Simulation summary

Crystal, Symmetry, System, Theory, Remark, Result
LaZrNbO6, P312, -, LDA, -, computed band gap 3.7 eV
Nb2CoAl8, P4/mmm, -, r2SCAN, -, formation energy -0.4 eV atom⁻¹
Ba3ZnN2O, P4/mmm, -, LDA, -, formation energy -1.5 eV atom⁻¹
Al3Pb, Pm-3m, -, PBEsol, -, density ρ 5.784 g/cc; mean nearest-neighbor separation 3.081 Å; a-axis lattice constant 4.357 Å; mean bond length at the Pb site for 12-fold coordination 3.081 Å; mean bond length at the Al site for 12-fold coordination 3.081 Å
K3RbBr4, Cmmm, -, SCAN+rVV10, -, computed band gap 4.9 eV
ordered Ge0.875Si0.125, Cm, -, GFN1-xTB (tight binding), -, volume 24 A^3/atom
HfSnPtSe6, R3, -2.4% biaxial strain in the (0001) plane, PET-OMat-S+D3(BJ) (machine-learned potential), without LO-TO splitting, top zone-centre optical mode 233 cm⁻¹
Cd2Be4S5Se, R3m, -, PBE0, without LO-TO splitting, top zone-centre optical mode 654 cm⁻¹
Pb2MnTeO6, Fm-3m, -, SCAN, not the ground state, maximum site-projected spin moment 4.505 μ_B
Ti2VIr2CuGa2, P-4m2, -, HISS, -, DOS within ~0.2 eV of EF 0.163 states/eV per atom; spin polarization near the Fermi level 46.43 %; maximum site-projected spin moment 2.459 μ_B
ordered Mg0.5Cd0.25Zn0.25Te, Pmm2, -, WC, -, effective mass of electrons 0.12 mₑ
PdAuNiSn2, P3m1, -, PBEsol, -, lowest optical phonon frequency at Γ (imaginary shown as negative) 61.21 cm⁻¹
TiSn2Se6, C2/m, -1.2% uniaxial strain along [010], rVV10, without LO-TO splitting, top zone-centre optical mode 243 cm⁻¹
TaV3Nb2Ru2, Fmmm, -, r2SCAN, -, volume 15 A^3/atom
Li3AsSe3S, Cm, -, PBEsol, -, incompressibility 28 GPa
ordered Mg0.2Cd0.8Te, I-4m2, "-3% biaxial strain in the (001) plane, other dimensions held", HSE06, -, mean nearest-neighbor separation 2.772 Å; shortest center-to-vertex distance in the Te coordination polyhedron 2.741 Å; distance from tellurium to the furthest atom in its first coordination sphere 2.789 Å
zinc silicon nitride (ZnSiN2), R3m, -1% biaxial strain in the (10-10) plane, PBEsol on HSE06 bands+SOC, -, electron mobility averaged over all directions at room temperature 485.8 cm² V⁻¹ s⁻¹; mean electron mobility in the plane of strain at room temperature 428.4 cm² V⁻¹ s⁻¹; mobility of electrons along the normal to the strained plane at room temperature 600.6 cm² V⁻¹ s⁻¹; one-third of the trace of the hole mobility tensor at room temperature 73.86 cm² V⁻¹ s⁻¹; average μh in the strain plane at room temperature 85.03 cm² V⁻¹ s⁻¹; 300 K hole mobility in the direction normal to the strained plane 51.51 cm² V⁻¹ s⁻¹
CaIr2SiGe, I4mm, -, N12, -, formation energy -0.8 eV atom⁻¹
BeMgCd2Se4, P-42m, -, MACE-MPA-0 (machine-learned potential), -, "C44 26.05 GPa; maximum zone-centre phonon frequency ω_max of the modelled cell 406.5 cm⁻¹; polycrystalline Poisson's ratio ν (Hill average) 0.326; isotropic aggregate VP 4.008 km/s; speed of sound (shear waves, polycrystal) 2.035 km/s; Debye temperature ΘD from the average sound velocity 230.3 K"
La2AgF8, C2/m, -, r²SCAN+rVV10, -, DOS within ~0.4 eV of EF 0.248 states/eV per atom
D022 tantalum trialuminide, -, -1.5% biaxial strain in the (100) plane, PBEsol+SOC, -, DOS within ~0.2 eV of EF 0.156 states/eV per atom; Fermi velocity averaged over the Fermi surface 3.110 10⁵ m/s; strain energy 6.465 meV/atom; ⟨σ∥⟩ (tension positive) -4.569 GPa
AlBN2, Pmn21, -, PET-OMAD-S (machine-learned potential), -, volume 8 A^3/atom
Ga7As3Sb4, R3m, on the lattice of In7As3Sb4, r2SCAN, -, computed band gap 0.0 eV
Zr2VAl3, R-3m, -, PBEsol+SOC, -, computed band gap 0.0 eV